Calculated properties

## Sr2Ag2US6 (C2/m, No. 12)
r2SCAN+rVV10 results
hole mass (at 7° from c): 0.40 m_e
hole mass (along b): 1.5 m_e
hole mass (at 7° from the normal to the bc plane): 2.1 m_e

## MgMnB2O5 (P-1)
r2SCAN+U results
hole mass (at 3° from a): 2.0 m_e
hole mass (at 5° from c): 44 m_e

## KMg3Pd(AsO4)3 (C2/c, No. 15)
r2SCAN results
hole mass (along c): 0.59 m_e

## rhodium(III) bromide (P-31c, No. 163)
r2SCAN+rVV10 results
hole mass (in the ab plane): 1.6 m_e
hole mass (along c): 5.0 m_e

## sarcopside-type Co3(PO4)2 (P21/c)
r2SCAN+U results
hole mass (at 14° from the normal to the ab plane): 5.2 m_e
hole mass (along b): 9.4 m_e
hole mass (at 14° from a): 12 m_e

## M'-thulium tantalate
r2SCAN results
hole mass (at 36° from c): 1.4 m_e
hole mass (along b): 3.3 m_e
hole mass (at 36° from the normal to the bc plane): 4.3 m_e

## Cs2Rb2KCuSb2 (R-3m, No. 166)
r2SCAN+rVV10 results
hole mass (in the ab plane): 2.5 m_e
hole mass (along c): 17 m_e

## vanadium(IV) carbonate (P2_1/c, No. 14)
r2SCAN+U results
hole mass (at 10° from [10−1]): 3.1 m_e
hole mass (at 29° from the normal to the bc plane): 8.8 m_e
hole mass (along b): 8.8 m_e

## Zn3PCl3 (Pm, No. 6)
r2SCAN+rVV10 results
hole mass (along b): 0.17 m_e
hole mass (at 11° from c): 2.7 m_e
hole mass (at 11° from the normal to the bc plane): 3.1 m_e

## Na2Sn(PO4)2 (P-3, No. 147)
r2SCAN results
hole mass (in the ab plane): 5.9 m_e
hole mass (along c): 3.4 m_e

## K4TlBr5 (I4/m, No. 87)
r2SCAN+rVV10 results
hole mass (in the ab plane): 22 m_e
hole mass (along c): 0.32 m_e

## Ti3TeS8 (R-3m, No. 166)
r2SCAN+rVV10 results
hole mass (in the ab plane): 0.80 m_e
hole mass (along c): 9.3 m_e

## Sb2F7 (P21/m)
r2SCAN+rVV10 results
hole mass (at 4° from a): 1.4 m_e
hole mass (along b): 4.1 m_e
hole mass (at 4° from the normal to the ab plane): 4.6 m_e

## CsNiAsF6 (C2, No. 5)
r2SCAN+U results
hole mass (normal to the bc plane): 4.4 m_e
hole mass (along b): 17 m_e
hole mass (along c): 35 m_e

## CsEuTaS4 (P2_1/m, No. 11)
r2SCAN+rVV10 results
hole mass (along b): 44 m_e

## Cs2MnRhS4 (C2/c)
r2SCAN+rVV10 results
hole mass (along b): 5.8 m_e
hole mass (at 6° from [101]): 7.0 m_e
hole mass (at 12° from [10−1]): 8.9 m_e